Simulation summary

* SnNbTi₂ in Cmcm: r2SCAN meta-GGA average DOS within approximately ±0.2 eV of the Fermi level 0.846 states/eV per atom